{"compound": "In2S2Se", "space_group": "C2, No. 5", "system": "(100) facet, d_slab = 4.9 Å", "method": "rVV10", "electron affinity [eV]": 5.46}